monoclinic HfO2, rhodium-for-hafnium substitution, charge 0, spin 1/2, about C1 symmetry, nucleus: Hf with 7 O at 2.04 to 2.25 Å, 3.85 Å from the atom with the most spin; PBEsol on HSE06 geometries (remark: hardly checked against measurements for such a metal; the isotropic part lacks core polarization); ¹⁷⁷Hf isotropic hyperfine parameter a_iso 4.40 MHz; ¹⁷⁷Hf anisotropic hyperfine parameter b (A∥ = a + 2b) 1.29 MHz
HfZrO4 in Pc, Mg on Hf's site next to a vacancy of O, polar orthorhombic phase, Hf and Zr in alternate (001) planes, charge -1, spin 1/2, on the O site with 2 Hf and 1 Zr at a mean 2.11 Å, about C1 symmetry, nucleus: Hf with 6 O at 2.01 to 2.23 Å, 3.58 Å from the atom with the most spin; r2SCAN on HSE06 geometries (remark: the isotropic part lacks core polarization); ¹⁷⁷Hf isotropic hyperfine parameter a_iso 82.2 MHz; ¹⁷⁷Hf anisotropic hyperfine parameter b (A∥ = a + 2b) 9.10 MHz